We ran GGA-PBEsol on the (11-20) surface of Cs5AuAs2 (R-3m) (9.2 Å film) and found that its surface energy is 0.29 J/m2. We ran r²SCAN on Pd<sub>3</sub>Rb<sub>2</sub>S<sub>4</sub>(010) (Fddd, orthorhombic) (10.7 Å slab) and found that its surface energy is 0.87 J/m2. When rutile titanium(IV) oxide(110) (6.5 Å slab) is calculated with MACE-MPA-0 (machine-learned potential), the surface energy is 0.23 J/m2. When TiO2 (rutile, P42/mnm) is measured, the mean surface energy is 2.2 J/m² (calorimetry). We ran MACE-MPA-0 (machine-learned potential) on the (100) facet of NbAs<sub>2</sub> (niobium diarsenide) (C2/m, monoclinic) (12.2 Å slab) and found that its surface energy is 1.41 J/m2. When LuPb<sub>2</sub>(100) (I4/mmm, tetragonal) (7.7 Å slab) is calculated with vdW-DF2 (remark: doubtful: it includes the strain energy of another functional's geometry), the surface energy is 0.47 J/m2. We ran GGA-PBEsol on CdMg<sub>2</sub>O<sub>4</sub>Zn(100) (I-42m, tetragonal) (9.4 Å slab) and found that its surface energy is 2.38 J/m2. When Co<sub>4</sub>IrNi<sub>3</sub>(11-20) (P3m1, trigonal) (5.1 Å slab) is calculated with GGA-PBEsol, the surface energy is 2.79 J/m2. We ran HSE on RhRu<sub>5</sub>(10-10) (R32, rhombohedral) (8.1 Å slab) (remark: doubtful: it includes the strain energy of another functional's geometry) and found that its surface energy is 3.64 J/m2. When LiNa<sub>3</sub>O<sub>5</sub>W(100) (P-1, triclinic) (10.4 Å slab) is calculated with HSE, the surface energy is 0.89 J/m2. We ran HSE on BaIn<sub>2</sub>Ir(001) (Cmcm, orthorhombic) (12.1 Å slab) (remark: doubtful: it includes the strain energy of another functional's geometry) and found that its surface energy is 0.77 J/m2. We ran PBEsol+D3(BJ) on the (11-20) surface of Cs3Cl2Br (P-3m1) (12.4 Å film) and found that its surface energy is 0.35 J/m2. When CsCuS(100) (Cmcm, orthorhombic) (10.5 Å slab) is calculated with HSE, the surface energy is 0.23 J/m2.